Computed values

Crystal; Symmetry; Method; Maximum integrated spin magnetization within an atomic sphere [Bohr magnetons]
La₂Fe₂Ge₂N; C2/m; r²SCAN; 2.45
Co₃Te₄; C2/m; r²SCAN; 1.74
Fe₃TiSn₂(PO₄)₆; R3; r2SCAN+U; 4.03
Li₅VCl₈; Cmmm; r2SCAN+U; 1.76